crystal  space group  case  expt.  functional  remark  result
TiPtSi<sub>2</sub>(100) slab  Pmn2<sub>1</sub>, #31  4.0 Å film  -  DFT (PBE)  doubtful: it includes the strain energy of another functional's geometry  specific surface energy 1.1 J m-2
ZrSiO<sub>4</sub>  Pmc2<sub>1</sub>, #26  -  ZrSiO4 (phase not stated): formation enthalpy -2033.4 kJ/mol (298 K)  MACE-MPA-0 (machine-learned potential)  -  heat of formation -3.1 eV/atom
ZrSSe  P3m1, #156  atomically thin sheet, 1 layer  ZrSSe (P-3m1): band gap 1.46 eV (single crystal, n-type, approximate)  hybrid DFT (HSE06)  -  calculated band gap E<sub>g</sub> 1.3 eV
Mg<sub>3</sub>ZnCd<sub>2</sub>S<sub>3</sub>Se<sub>3</sub>  P31m, #157  -  -  DFT (PBEsol)  -  direction-averaged optical dielectric constant 5.575; polarization-averaged long-wavelength refractive index 2.361
ordered Sn<sub>0.5</sub>Ge<sub>0.5</sub>Te  Pmn2<sub>1</sub>, #31  bismuth replacing tin, 12.5% Bi  -  DFT (r2SCAN)  -  electronic density of states near the Fermi level (within about 0.4 eV) 0.124 states/eV per atom
ordered Si<sub>0.5</sub>Ge<sub>0.5</sub>  Cm, #8  lead replacing germanium (site 2 of 7), 1 in 21  Si0.5Ge0.5 (alloy, amorphous): optical gap 1.45 eV (film, hydrogenated a-Si,Ge:H, about 50 at.% Ge, glow discharge, Tauc plot)  HSE06@PBE  -  calculated largest gap near E<sub>F</sub> 0.800 eV; calculated E<sub>LUMO</sub> − E<sub>HOMO</sub> 0.800 eV
Zr<sub>3</sub>WRu<sub>2</sub>Si<sub>3</sub>  Amm2, #38  -  -  DFT (r2SCAN)  -  electronic density of states near the Fermi level (within about 0.2 eV) 0.346 states/eV per atom
AgCuAl<sub>3</sub>  P3m1, #156  -  -  MACE-MPA-0 (machine-learned potential)  -  VRH shear modulus G 23.35 GPa; modulus of elasticity (Hill average) 63.98 GPa; C11 125.9 GPa; C12 74.41 GPa; C13 55.78 GPa; C33 119.0 GPa
InGaPAs  R3m, #160  -  -  r²SCAN+D3(BJ)  -  calculated smallest valence-to-conduction band gap at the same k-point 0.826 eV
MgSnN2  R3m  (11-20) surface, 5.1 Å film  -  PBE+D3(BJ)  -  specific surface energy 1.7 J m-2
WC-type NbN  -  -  a = 2.95, c = 2.772 Å (WC type, N-deficient, NbN0.80-NbN0.90); NbN (hexagonal): density 8.43 g/cm³  DFT (r2SCAN)  -  a-axis length 2.953 Å; unit cell dimension c 2.876 Å; density 8.173 g/cm^3; nearest-neighbor distance averaged over all atoms 2.230 Å; closest atom–atom distance 2.230 Å
ordered Hf<sub>0.5</sub>Zr<sub>0.5</sub>O<sub>2</sub>  Pc, #7  -  -  MACE-MPA-0 (machine-learned potential)  -  atomic volume 12 Å3/atom